First-principles data

Task: estimate the PBEsol result for L10 CoPt in P4/mmm (+1.5% biaxial strain in the (001) plane).
Answer: strain normal to the (001) plane -1.623 %